DFT results

At the a mean-field microkinetic model on RPBE//rev-vdW-DF2 (worse than guessing on published processes) level, the Ir(acac)(CO)2/NH3 thermal ALD process for Ir on Ir(211) (doses: 10 Pa for 2 s then 100 Pa for 10 s, with 5 s purges, acac: acetylacetonate) (remark: this model missed its lab check; every site acts as a step edge in the model; the precursor already loosens a ligand as it lands; the model has no sink for the precursor's carbon, so any that stays limits growth; no growth of Ir, with solid C favoured; that may be false, as this functional puts deposition too far uphill) shows a net per-cycle Ir growth at 100 °C of 0.00 atoms/nm² and a net per-cycle Ir growth at 200 °C of 0.13 atoms/nm².